Calculated properties

We ran r²SCAN+rVV10 on La2ThGeSe3 (Cc) and found that its volume per atom is 26.2 Å³ per atom. When the sodium cadmium antimonide NaCdSb (Pnma, #62) is calculated with DFT-PBE, the volume per atom is 27.8 Å³ per atom.